## ordered Hf0.5Zr0.5O2 (Pc), lanthanum-for-hafnium substitution, total spin moment of 2 μB in the +1 charge state and 1 μB in the 0 charge state
r²SCAN + one-dimensional multiphonon theory with HSE06 coupling results
remark: the same atoms are lower as another defect; the host also self-traps holes; from an extrapolated curve; such values missed their lab check badly, and real capture can be far faster
direct non-radiative multiphonon capture cross-section for holes at 300 K, defect initially in charge state 0: 5.2e-17 cm²

## wurtzite ZnO, technetium-for-zinc substitution, total spin moment of 2 μB in the +3 charge state and 1 μB in the +2 charge state
HISS + one-dimensional multiphonon theory with HSE06 coupling results
remark: the spin is unsure; the repulsion is overstated; such values missed their lab check badly, and real capture can be far faster
direct non-radiative multiphonon capture cross-section for holes at 300 K, defect initially in charge state +2: 8.2e-24 cm²

## alpha-quartz SiO2 (P3221), B on Si's site next to interstitial Cu, net spin 1 μB at charge -1 and 0 μB at charge -2, in a metastable form at charge -2
HISS + one-dimensional multiphonon theory with HSE06 coupling results
remark: one charge is never the lowest (negative U); the repulsion is overstated; such values missed their lab check badly, and real capture can be far faster
electron capture cross section by direct multiphonon emission at 300 K for the defect in charge state -1: 3e-18 cm²

## cubic Y2O3, germanium-for-yttrium substitution, on Y bonded to 6 O at 2.28 Å on average, magnetization 0 μB per cell at charge -1 and 1 μB per cell at charge -2, not the lowest-energy form at charge -1
HISS + one-dimensional multiphonon theory with HSE06 coupling results
remark: one vibration describes it poorly; such values missed their lab check badly, and real capture can be far faster
electron capture cross section by direct multiphonon emission at 300 K for the defect in charge state -1: 3.1e-19 cm²

## diamond cubic Si (Fd-3m), B on Si's site next to interstitial Si, net spin 1 μB at charge 0 and 0 μB at charge -1
HSE06 + one-dimensional multiphonon theory results
remark: one charge is never the lowest (negative U); from an extrapolated curve; such values missed their lab check badly, and real capture can be far faster
electron capture cross section by direct multiphonon emission at 300 K for the defect in charge state 0: 1.7e-14 cm²
electron capture cross section by direct multiphonon emission at 150 K for the defect in charge state 0: 2.1e-14 cm²
electron capture cross section by direct multiphonon emission at 450 K for the defect in charge state 0: 1.4e-14 cm²
direct multiphonon electron capture coefficient at 300 K for the defect in charge state 0: 3.5e-07 cm³/s
apparent activation energy for thermally activated electron capture, from σn(T) near 300 K, capture at charge 0: -0.01 eV

## InGaZnO4 (indium gallium zinc oxide) (P2/m), complex formed by interstitial fluorine and a tin-for-gallium substitution, ordered cation arrangement, net magnetization 1 μB (q = +1), 0 μB (q = 0)
r²SCAN + one-dimensional multiphonon theory with HSE06 coupling results
remark: one charge would lose its carrier to a band; other routes probably dominate; such values missed their lab check badly, and real capture can be far faster
electron capture cross section by direct multiphonon emission at 300 K for the defect in charge state +1: 6.8e-16 cm²

## baddeleyite-type HfO2, complex formed by an oxygen monovacancy and an yttrium-for-hafnium substitution, on O bonded to 3 Hf at 2.08 Å on average, magnetization 0 μB per cell at charge +1 and 1 μB per cell at charge 0, not the lowest-energy form at charge 0
HISS + one-dimensional multiphonon theory with HSE06 coupling results
remark: such values missed their lab check badly, and real capture can be far faster
electron capture cross section by direct multiphonon emission at 300 K for the defect in charge state +1: 8.7e-15 cm²

## CuAu-type In0.5Ga0.5As, copper-for-gallium substitution, total spin moment of 1 μB in the -1 charge state and 0 μB in the -2 charge state
DD-r²SCAN + one-dimensional multiphonon theory with HSE06 coupling results
remark: from an extrapolated curve; other routes probably dominate; such values missed their lab check badly, and real capture can be far faster
direct non-radiative multiphonon capture cross-section for holes at 300 K, defect initially in charge state -2: 2.6e-22 cm²

## bixbyite In2O3 (Ia-3), gold-for-indium substitution, on In bonded to 6 O at 2.18 Å on average, magnetization 1 μB per cell at charge +1 and 0 μB per cell at charge 0, not the lowest-energy form at charge 0
r²SCAN + one-dimensional multiphonon theory with HSE06 coupling results
remark: one charge is never the lowest (negative U); other routes probably dominate; such values missed their lab check badly, and real capture can be far faster
electron capture cross section by direct multiphonon emission at 300 K for the defect in charge state +1: 2.7e-16 cm²

## wurtzite AlN, rhenium-for-aluminum substitution, total spin moment of 1 μB in the +3 charge state and 2 μB in the +2 charge state
HSE06 + one-dimensional multiphonon theory results
remark: other routes probably dominate; the repulsion is overstated; such values missed their lab check badly, and real capture can be far faster
direct non-radiative multiphonon capture cross-section for holes at 300 K, defect initially in charge state +2: 2.2e-24 cm²
direct non-radiative multiphonon capture cross-section for holes at 450 K, defect initially in charge state +2: 1.1e-23 cm²
direct multiphonon rate coefficient for hole capture at T = 300 K into the defect with initial charge q = +2: 2e-17 cm³/s
Ea of the hole-capture cross-section σp(T) around 300 K (initial charge state q = +2): 0.12 eV

## cuprite Cu2O, copper monovacancy, spin magnetic moments of 1 and 0 μB in charge states 0 and -1, respectively, metastable in charge state 0
HISS + one-dimensional multiphonon theory with HSE06 coupling results
remark: from an extrapolated curve; other routes probably dominate; such values missed their lab check badly, and real capture can be far faster
direct non-radiative multiphonon capture cross-section for holes at 300 K, defect initially in charge state -1: 1.1e-16 cm²

## wurtzite GaN (P63mc), interstitial tantalum, total spin moment of 0 μB in the +3 charge state and 1 μB in the +2 charge state
HSE06 + one-dimensional multiphonon theory results
remark: the same atoms are lower as another defect; from an extrapolated curve; other routes probably dominate; depends on where the coupling is taken; such values missed their lab check badly, and real capture can be far faster
electron capture cross section by direct multiphonon emission at 300 K for the defect in charge state +3: 3.7e-17 cm²
electron capture cross section by direct multiphonon emission at 150 K for the defect in charge state +3: 4.7e-17 cm²
electron capture cross section by direct multiphonon emission at 450 K for the defect in charge state +3: 3.4e-17 cm²
direct multiphonon electron capture coefficient at 300 K for the defect in charge state +3: 9.6e-10 cm³/s
apparent activation energy for thermally activated electron capture, from σn(T) near 300 K, capture at charge +3: -0.01 eV

## 4H-SiC, complex formed by interstitial hydrogen and an arsenic-for-silicon substitution, k-type Si site, M = 1 μB (q = +1), M = 0 μB (q = 0), metastable structure at q = 0
r²SCAN + one-dimensional multiphonon theory with HSE06 coupling results
remark: one charge is never the lowest (negative U); other routes probably dominate; such values missed their lab check badly, and real capture can be far faster
electron capture cross section by direct multiphonon emission at 300 K for the defect in charge state +1: 6.5e-18 cm²

## zinc-blende GaAs, complex formed by interstitial hydrogen and a sulfur-for-arsenic substitution, spin magnetic moments of 0 and 1 μB in charge states +2 and +1, respectively, metastable in charge state +1
HISS + one-dimensional multiphonon theory with HSE06 coupling results
remark: one charge is never the lowest (negative U); the pair isn't bound at some charges; from an extrapolated curve; such values missed their lab check badly, and real capture can be far faster
electron capture cross section by direct multiphonon emission at 300 K for the defect in charge state +2: 5.6e-14 cm²

## anatase (TiO2), nitrogen-for-oxygen substitution, total spin moment of 1 μB in the 0 charge state and 0 μB in the -1 charge state
DD-r²SCAN + one-dimensional multiphonon theory with HSE06 coupling results
remark: one charge is never the lowest (negative U); the host also self-traps holes; other routes probably dominate; such values missed their lab check badly, and real capture can be far faster
direct non-radiative multiphonon capture cross-section for holes at 300 K, defect initially in charge state -1: 9.4e-16 cm²

## α-Al2O3 (R-3c), niobium-for-aluminum substitution, total spin moment of 2 μB in the 0 charge state and 3 μB in the -1 charge state
HSE06 + one-dimensional multiphonon theory results
remark: such values missed their lab check badly, and real capture can be far faster
electron capture cross section by direct multiphonon emission at 300 K for the defect in charge state 0: 9.9e-17 cm²
electron capture cross section by direct multiphonon emission at 150 K for the defect in charge state 0: 1.2e-16 cm²
electron capture cross section by direct multiphonon emission at 450 K for the defect in charge state 0: 1.1e-16 cm²
direct multiphonon electron capture coefficient at 300 K for the defect in charge state 0: 1.9e-09 cm³/s
apparent activation energy for thermally activated electron capture, from σn(T) near 300 K, capture at charge 0: 0.00 eV

## monoclinic ZrO2 (P21/c), Au on Zr's site, net spin 1 μB at charge +2 and 0 μB at charge +1, in a metastable form at charge +1
r²SCAN + one-dimensional multiphonon theory with HSE06 coupling results
remark: one charge would lose its carrier to a band; the host also self-traps holes; from an extrapolated curve; such values missed their lab check badly, and real capture can be far faster
direct non-radiative multiphonon capture cross-section for holes at 300 K, defect initially in charge state +1: 6.9e-24 cm²

## cubic Sc2O3 (Ia-3), vacancy of O, net spin 0 μB at charge 0 and 1 μB at charge -1
HSE06 + one-dimensional multiphonon theory results
remark: such values missed their lab check badly, and real capture can be far faster
electron capture cross section by direct multiphonon emission at 300 K for the defect in charge state 0: 2.8e-15 cm²
electron capture cross section by direct multiphonon emission at 150 K for the defect in charge state 0: 2.7e-15 cm²
electron capture cross section by direct multiphonon emission at 450 K for the defect in charge state 0: 3.3e-15 cm²
direct multiphonon electron capture coefficient at 300 K for the defect in charge state 0: 3.2e-08 cm³/s
apparent activation energy for thermally activated electron capture, from σn(T) near 300 K, capture at charge 0: 0.01 eV

## zinc-blende AlAs (F-43m), titanium-for-aluminum substitution, total spin moment of 1 μB in the 0 charge state and 2 μB in the -1 charge state
r²SCAN + one-dimensional multiphonon theory with HSE06 coupling results
remark: other routes probably dominate; such values missed their lab check badly, and real capture can be far faster
electron capture cross section by direct multiphonon emission at 300 K for the defect in charge state 0: 1.6e-21 cm²

## β-Si3N4 (P63/m), P on Si's site next to interstitial O, net spin 0 μB at charge +1 and 1 μB at charge 0, in a metastable form at charge 0
HSE06 + one-dimensional multiphonon theory results
remark: the pair isn't bound at some charges; the carrier changes its orbital on the way; such values missed their lab check badly, and real capture can be far faster
direct non-radiative multiphonon capture cross-section for holes at 300 K, defect initially in charge state 0: 3.4e-23 cm²
direct non-radiative multiphonon capture cross-section for holes at 150 K, defect initially in charge state 0: 1.4e-23 cm²
direct non-radiative multiphonon capture cross-section for holes at 450 K, defect initially in charge state 0: 1.5e-22 cm²
direct multiphonon rate coefficient for hole capture at T = 300 K into the defect with initial charge q = 0: 3.9e-16 cm³/s
Ea of the hole-capture cross-section σp(T) around 300 K (initial charge state q = 0): 0.07 eV